## body-centered cubic elemental rubidium
WC results
average DOS within approximately ±0.2 eV of the Fermi level: 0.910 states/eV per atom
average Fermi velocity: 7.417 10⁵ m/s

## hexagonal AsAuCa (P-6m2), uniaxial [1-100] strain of +4.5%
optB88-vdW results
average DOS within approximately ±0.2 eV of the Fermi level: 0.262 states/eV per atom
average Fermi velocity: 4.099 10⁵ m/s
energy difference ΔE with respect to the unstrained lattice: 8.928 meV/atom
σ_uniaxial (tensile > 0): 2.636 GPa

## rhombohedral GeMo3SnTi3 (R3)
PBEsol results
average DOS within approximately ±0.2 eV of the Fermi level: 1.078 states/eV per atom
G_VRH: 73.29 GPa
isotropic Young's modulus in the Voigt–Reuss–Hill (VRH) scheme: 194.0 GPa
elastic modulus C11: 280.9 GPa
elastic modulus C12: 137.9 GPa
elastic modulus C13: 131.6 GPa

## trigonal Al3CuW4 (P3m1)
BLYP results
average DOS within approximately ±0.2 eV of the Fermi level: 0.619 states/eV per atom

## tetragonal Cd2Sn2Sr (I4/mmm), same cell size and shape as SrCd2Ge2
r2SCAN results
average DOS within approximately ±0.2 eV of the Fermi level: 0.311 states/eV per atom
intraband plasma frequency ωp (isotropic average): 4.269 eV
intraband plasma energy for polarisation parallel to the basal plane: 4.236 eV
c-axis Drude plasma frequency: 4.333 eV
orientation-averaged ρλ product: 20.82 10⁻¹⁶ Ω m²
ρλ figure of merit for basal-plane transport: 22.70 10⁻¹⁶ Ω m²

## tetragonal MoPt2W (I4/mmm), same cell size and shape as WMoRh2
LDA (VWN)+SOC results
average DOS within approximately ±0.2 eV of the Fermi level: 0.913 states/eV per atom
average Fermi velocity: 3.501 10⁵ m/s

## orthorhombic CaCo4Ge4Sr (Cmmm)
optB88-vdW results
average DOS within approximately ±0.2 eV of the Fermi level: 0.457 states/eV per atom

## tetragonal Ir2NiW (I4/mmm)
r2SCAN results
average DOS within approximately ±0.2 eV of the Fermi level: 0.859 states/eV per atom
average Fermi velocity: 3.621 10⁵ m/s